DFT results

r2SCAN gives Ta in an interstitial position in sapphire (Al2O3) (spin state with total moment 2 μB for defect charge -1 and 1 μB for defect charge -2, metastable form of the defect at charge -2) (remark: one charge is never the lowest (negative U); the spin is unsure; such barriers missed their lab check, and real ones can be far lower) an Eb,n (classical, CC diagram, q = -1 before capture) of 0.02 eV and a Marcus barrier for electron capture in charge state -1 of 0.02 eV.
DD-r2SCAN gives Mg on Hf's site next to Ti on Hf's site in monoclinic HfO2 (space group P21/c) (net spin 1 μB at charge -1 and 0 μB at charge -2) (remark: one charge is never the lowest (negative U); the host also self-traps holes; from an extrapolated curve; such barriers missed their lab check, and real ones can be far lower) a hole capture barrier Eb (classical, CCD, initial charge state q = -2) of 0.01 eV and a Marcus barrier for hole capture in charge state -2 of 0.00 eV.
DD-r2SCAN predicts that C on O's site in HfZrO4 (space group Pc) (on the O site with 2 Hf + 2 Zr neighbours at a mean 2.19 Å, and after taking an electron on the O site with 2 Hf + 2 Zr neighbours at a mean 2.19 Å, net spin 0 μB at charge +4 and 1 μB at charge +3, in a metastable form at charge +3) (remark: it has rearranged away from the named sites; from an extrapolated curve; such barriers missed their lab check, and real ones can be far lower) has an Eb,n (classical, CC diagram, q = +4 before capture) of 0.06 eV and a Marcus barrier for electron capture in charge state +4 of 0.03 eV.
HSE06 predicts that a Mn-for-Al substitution in AlN (aluminum nitride) (N↑ − N↓ equivalent to 4 μB at q = 0 and 5 μB at q = -1) (remark: from an extrapolated curve; such barriers missed their lab check, and real ones can be far lower) has a hole capture barrier Eb (classical, CCD, initial charge state q = -1) of 0.71 eV.
HSE06 gives a missing Sc atom in bixbyite Sc2O3 (Sc site, CN = 6 (O), d_avg = 2.12 Å, M = 1 μB (q = -2), 0 μB (q = -3)) (remark: one charge is never the lowest (negative U); the carrier changes its orbital on the way; such barriers missed their lab check, and real ones can be far lower) an Eb,n (classical, CC diagram, q = -2 before capture) of 1.57 eV, a Marcus barrier for electron capture in charge state -2 of 1.95 eV and a Marcus barrier for hole capture in charge state -3 of 0.02 eV.
HSE06 gives the C–Cl complex (C_Si–Cl_C) in 4H-SiC (hk pair with h on the C sublattice and k on the Si sublattice, net magnetic moment 1 μB when the charge is 0 and 0 μB when it is -1) (remark: the same atoms are lower as another defect; depends on the cell's size; such barriers missed their lab check, and real ones can be far lower) an Eb,n (classical, CC diagram, q = 0 before capture) of 0.03 eV and a Marcus barrier for electron capture in charge state 0 of 0.04 eV.
DD-r2SCAN gives a Co-for-Ti substitution in rutile (TiO2) (spin state with total moment 1 μB for defect charge 0 and 2 μB for defect charge -1, metastable form of the defect at charge -1) (remark: the same atoms are lower as another defect; a lower electronic state was found; depends on the cell's size; the host also self-traps holes; such barriers missed their lab check, and real ones can be far lower) a hole capture barrier Eb (classical, CCD, initial charge state q = -1) of 0.00 eV and a Marcus barrier for hole capture in charge state -1 of 0.01 eV.
HISS gives a N-for-O substitution in C-type Y2O3 (N↑ − N↓ equivalent to 1 μB at q = 0 and 0 μB at q = -1) (remark: such barriers missed their lab check, and real ones can be far lower) an Eb,n (classical, CC diagram, q = 0 before capture) of 0.97 eV and a Marcus barrier for electron capture in charge state 0 of 0.94 eV.
DD-r2SCAN gives an As-for-O substitution in monoclinic ZrO2 (oxygen site having 3 zirconium neighbours, mean distance 2.09 Å, excess of spin-up over spin-down worth 1 μB at charge +6 and 0 μB at charge +5, charge +5 relaxed to a metastable form) (remark: it has rearranged away from the named sites; one charge is never the lowest (negative U); an unsure charge correction; such barriers missed their lab check, and real ones can be far lower) an Eb,n (classical, CC diagram, q = +6 before capture) of 2.13 eV and a Marcus barrier for electron capture in charge state +6 of 1.57 eV.
DD-r2SCAN predicts that a Te interstitial in CdTe (cadmium telluride) (N↑ − N↓ equivalent to 1 μB at q = +1 and 0 μB at q = 0) (remark: from an extrapolated curve; such barriers missed their lab check, and real ones can be far lower) has a hole capture barrier Eb (classical, CCD, initial charge state q = 0) of 0.05 eV.
HSE06 gives a N-for-O substitution in zircon-type ZrSiO4 (N↑ − N↓ equivalent to 0 μB at q = +1 and 1 μB at q = 0) (remark: one charge is never the lowest (negative U); the same atoms are lower as another defect; a lower electronic state was found; the carrier changes its orbital on the way; one vibration describes it poorly; such barriers missed their lab check, and real ones can be far lower) a hole capture barrier Eb (classical, CCD, initial charge state q = 0) of 0.28 eV.
DD-r2SCAN predicts that the Zr–vacancy complex (Zr_Si–v_Si) in α-quartz SiO2 (space group #154) (spin state with total moment 0 μB for defect charge -2 and 1 μB for defect charge -3, metastable form of the defect at charge -2) (remark: it has rearranged away from the named sites; the same atoms are lower as another defect; a lower electronic state was found; one charge is never the lowest (negative U); an unsure charge correction; one vibration describes it poorly; such barriers missed their lab check, and real ones can be far lower) has an Eb,n (classical, CC diagram, q = -2 before capture) of 0.03 eV and a Marcus barrier for electron capture in charge state -2 of 0.00 eV.
r2SCAN predicts that the F–O complex (F_i–O_i) in Si (spin state with total moment 1 μB for defect charge 0 and 0 μB for defect charge -1, metastable form of the defect at charge 0) (remark: one charge is never the lowest (negative U); from an extrapolated curve; such barriers missed their lab check, and real ones can be far lower) has a hole capture barrier Eb (classical, CCD, initial charge state q = -1) of 0.02 eV.
HSE06 gives a Br-for-O substitution in β-Ga2O3 (O site, CN = 3 (Ga), d_avg = 1.91 Å, M = 0 μB (q = +3), 1 μB (q = +2)) (remark: one charge is never the lowest (negative U); from an extrapolated curve; such barriers missed their lab check, and real ones can be far lower) an Eb,n (classical, CC diagram, q = +3 before capture) of 0.15 eV and a Marcus barrier for electron capture in charge state +3 of 0.15 eV.
HISS predicts that a Ti-for-Si substitution in sinoite (Si2N2O) (N↑ − N↓ equivalent to 0 μB at q = 0 and 1 μB at q = -1) (remark: such barriers missed their lab check, and real ones can be far lower) has an Eb,n (classical, CC diagram, q = 0 before capture) of 0.93 eV and a Marcus barrier for electron capture in charge state 0 of 0.83 eV.
r2SCAN predicts that a C interstitial in cubic diamond (C) (spin state with total moment 1 μB for defect charge -1 and 0 μB for defect charge -2, metastable form of the defect at charge -2) (remark: one charge would lose its carrier to a band; such barriers missed their lab check, and real ones can be far lower) has an Eb,n (classical, CC diagram, q = -1 before capture) of 0.84 eV and a Marcus barrier for electron capture in charge state -1 of 0.92 eV.